LAK on r2SCAN geometries run on reduced-density amorphous InGaZnO4 (ρ = 5.53 g cm⁻³), Ga atom (bonded to 5 O at 1.88 to 2.00 Å), undefected host, quenched structure no. 4 (remark: such values missed their lab check; a learned potential made the glass; the sign means little, as η is near 1) finished: gallium-71 quadrupolar coupling C_Q = 6.2 MHz
transition-state theory on optB88-vdW//r2SCAN+rVV10 run on amorphous SiO2 with 4.1 OH/nm², trimethylaluminium adsorbed, 1.45 nm² surface unit cell (remark: not checked against measurements; one patch of a glass that a learned potential made; the slab has a lower form) finished: Arrhenius activation energy E_a,des for desorption of the intact molecule, T = 250 °C = 0.99 eV, log10[k_des,mol (s⁻¹)] at 150 °C = 6.4, log10[k_des,mol (s⁻¹)] at 250 °C = 8.7, log10[k_des,mol (s⁻¹)] at 350 °C = 10.2, log10[k_des,mol (s⁻¹)] at 450 °C = 11.3
rev-vdW-DF2//r2SCAN+rVV10 run on amorphous Al2O3 with 7.2 OH/nm², reaction [C5H9O2]* + MoO2Cl2 → Cl* + [C5H9O2]MoO2Cl* at a full inhibitor layer of pivalic acid (bound by tBuCOOH + OH* → C5H9O2* + H2O; 3.6 per nm²), 1.11 nm² surface unit cell (remark: not checked against measurements; one patch of a glass that a learned potential made; the slab has a lower form) finished: E(adsorbed products) − E(separated reactants) = 0.90 eV
RPBE-D3//r2SCAN+rVV10 run on Ta(NMe2)5 adsorbed on bare β-Ga2O3(010), adsorbed as the whole molecule, 0.73 per square nanometre (remark: not checked against measurements; partly dissociated, with a bond stretched by over 18%; the surface is metastable, as it has a lower form; at best metastable, as a reacted form is lower in r2SCAN+rVV10) finished: adsorption energy E_ads (negative = exothermic) = -2.51 eV
r2SCAN+rVV10//rev-vdW-DF2 run on the reaction SiF3I* → SiF2I* + F* on Si-terminated tetragonal WSi2(112) (remark: the same calculation in rev-vdW-DF2 missed its lab check) finished: forward barrier E_a,fwd, referenced to the adsorbed reactant = 0.89 eV, saddle-point energy with respect to the gaseous reactant = 0.49 eV
r2SCAN-D4//ωB97X-D3(BJ) run on product complex of the gas-phase reaction MoOF4 + Si(OH)3(Si(OH)3) → MoO(Si(OH)3)F3 + SiF(OH)3, singlet; second reactant: a molecular model of an oxygen vacancy, which is an Si-Si bond; surface modeled: silica (remark: not checked against measurements) finished: enthalpy at 298 K with respect to the infinitely separated reactants = -135.1 kJ/mol
RPBE//rev-vdW-DF2 run on CH3CH2CH2* → CH3CHCH2* + H* on Ru(10-15) finished: forward barrier E_a,fwd, referenced to the adsorbed reactant = 0.13 eV
transition-state theory on optB88-vdW//r2SCAN+rVV10 run on amorphous Si3N4 with 4.3 NH2 and 4.3 NH per nm², reaction N-H* + AlH3(NMe3) → N-AlH2(NMe3)* + H2 (AlH3(NMe3) = trihydrido(trimethylamine)aluminium), 1.16 nm² cell, gas at 10 Pa (remark: r2SCAN+rVV10 missed its lab check on sticking probabilities; its edge-sharing tetrahedra may be unusually reactive; one patch of a glass that a learned potential made; the slab has a lower form; with estimated vibrations) finished: common logarithm of the net per-site reaction rate in s⁻¹ at 150 °C, competition from other reactions ignored = -2.1, common logarithm of the net per-site reaction rate in s⁻¹ at 250 °C, competition from other reactions ignored = -1.6, common logarithm of the net per-site reaction rate in s⁻¹ at 350 °C, competition from other reactions ignored = -1.3, common logarithm of the net per-site reaction rate in s⁻¹ at 450 °C, competition from other reactions ignored = -1.0
rev-vdW-DF2 run on SiF2CH3* → CH3* + SiF2* on Si-terminated NiSi2(111) (remark: not checked against measurements) finished: ΔE_r (each adsorbed species calculated separately) = 0.24 eV
r2SCAN+rVV10 run on clean RuAl(110) surface after uptake of 1.0 Br atoms/nm², surface unit cell of 1.00 nm² (remark: r2SCAN+rVV10's magnetism here may be an artefact) finished: total number of ruptured back bonds in the cell = 0.0
rev-vdW-DF2 run on a 3-layer stack of WSe2 in AbA BcB AbA stacking, sites lettered from the bottom, anions in capitals (remark: not checked against measurements) finished: average electrostatic potential at the atoms of layer 2 relative to those of layer 1 (layers numbered from the bottom) = -40.8 mV, average electrostatic potential at the atoms of layer 3 relative to those of layer 2 (layers numbered from the bottom) = 40.8 mV
r2SCAN ΔSCF on HSE06 geometries run on Si(001) with an overlayer of SiO2 (model 2), O atom (bonded to 2 Si at 1.59 to 1.62 Å with an angle of 144°; 1.7 Å from the defect's centre; 0.2 Å into the amorphous SiO2 from the interface) at a regular Si-Si bond with added Cl (charge -1; 1.1 Å into the Si from the interface) in a stack (remark: atoms' shifts narrowly missed their lab check; one small model of the interface; the passivant doesn't stay bonded at the defect) finished: ΔE_B(O 1s) referenced to the average line position inside the a-SiO2 layer without the defect = -1.28 eV
PBEsol ΔSCF on r2SCAN+rVV10 geometries run on hydroxylated monoclinic HfO2(-111), with 2.3 terminal OH and 2.3 bridging OH per nm², Hf atom (in C4H13HfN2O; bonded to O and 2 N, and to 2 O of the surface) of the adsorbed product of the step O-Hf(NMe2)3* + H2O → O-Hf(NMe2)2(OH)* + HNMe2 (earlier: Hf(NMe2)4 binds at O-H and loses NMe2 as HNMe2), coverage 0.76 per nm² (remark: its lab check passed, but had no case like this; its calibration, in a metal, may not carry over; the product may have lower forms; less sure for a transition metal in a compound) finished: E_B(Hf 4f7/2) (adsorbate-free surface E_vac = 0, calibrated to one experimental line) = 20.62 eV
rev-vdW-DF2 run on Si(100)-(2×1) surface made up of H–Si–Si–OH dimers with all OH groups on one side of the row, band of the symmetric Mo-O stretch of O bonded to Mo (one mode per cell) at the reacting site after the step O-H* + MoO2Cl2 → O-MoO2Cl* + HCl, 1.2 nm² supercell (remark: not checked against measurements; the product may have lower forms) finished: surface-normal component of the infrared intensity per cell = 5.9 km/mol
r2SCAN+rVV10//rev-vdW-DF2 run on EtCp adsorbed on Ir(211) (remark: the same calculation in rev-vdW-DF2 missed its lab check) finished: reaction energy of formation from gaseous CH4 and gaseous H2 = 4.58 eV
r2SCAN+rVV10 run on otherwise clean GaN(11-20) surface, reaction H* + H* → H2(g) (recombinative desorption) at two bonded surface atoms (Ga-H and N-H), surface cell area 1.14 nm² finished: E_ZPE(TS) − E_ZPE(initial state) = -0.14 eV, ΔE_ZPE of the reaction, with the products at infinite separation = -0.22 eV